Simulation summary

Si3Ge (P-4m2) with Sb on 1.56% of the Ge sites (1.9×10²⁰ cm⁻³), ordered alloy, periodic array of neutral dopants, at the undoped r2SCAN lattice, no spin-orbit coupling by LAK on r2SCAN geometries (remark: not checked against measurements) → VBM shift upon doping, with host-core alignment -0.009 eV, band-unfolding weight of the VBM state 99 %, proportion of the VBM wavefunction residing on Sb 0.5 %, dopant-induced CB edge shift (host-core reference) -0.040 eV, spectral weight retained by the conduction band edge 98 %, Sb-projected weight of the conduction-band edge 2.3 %
the aqueous cleavage of the Si-N bond of Si(CH3)3-NHSiH3 (a cluster model of SiCN) by H3PO4 with H3O⁺, 3 further explicit waters, etchant at 1 mol/L, its parts already together, direct path with no adduct by ωB97M-V/C-PCM//B3LYP-D4 (remark: this method missed its lab check; ωB97M-V's Si-N barriers are far below those from measured etch rates) → Gibbs free energy barrier at 25 °C (largest rise from the reactants or any preceding minimum) 28.9 kJ mol⁻¹, log10 of the per-bond transition state theory rate in s⁻¹ at 25 °C with 1 M preformed etchant complex 7.7
MoC (space group P-6m2, no. 187), Be diffusing by the vacancy mechanism, at a C lattice site with a paired C vacancy, rich limits bounded by the pure elements or by spontaneously forming vacancies, no competing compounds included by RPBE on r2SCAN geometries (remark: the same calculation in r2SCAN missed its lab check; diffusion in real samples may be far faster) → Mo-rich activation energy for diffusion via equilibrium vacancies 3.33 eV, C-rich activation energy for diffusion via equilibrium vacancies 3.70 eV
combined attack of HF(aq) and H3O⁺(aq) that cleaves the Si–N bond in silicon nitride modeled as the cluster Si(NHSiH3)2F-NHSiH3, 3 extra explicit H2O, [preassociated etchant] = 1 M, associative mechanism by ωB97M-V/SMD//B3LYP-D4 (remark: this method missed its lab check) → ΔG(IM2) relative to isolated reactants (adduct, T = 25 °C) -25.1 kJ mol⁻¹